Computed values

## Si(001)-(2×1) slab with the remaining surface sites passivated by hydrogen, band of the rock of CH3 bonded to Ge (2 modes per cell) at the reacting site after the step SiH3CH3(g) → SiH3* + CH3* (at neighbouring atoms of two dimers in one row (bare Ge and bare Ge)), A_cell = 2.4 nm²
PBEsol results
remark: not checked against measurements; the product may have lower forms; rough, from few k-points
infrared intensity (per cell, summed over both in-plane directions): 320 km/mol

## amorphous SiO2 with 4.1 OH/nm², band of the O-H stretch of hydrogen-bonded OH bonded to Si (the highest in wavenumber of 3 such; one mode per cell) at the reacting site before the step O-H* + HfCl4 → O-HfCl3* + HCl, A_cell = 1.5 nm²
PBEsol results
remark: not checked against measurements; one small patch, and a learned potential made the glass; rough, from few k-points
infrared intensity (per cell, summed over both in-plane directions): 920 km/mol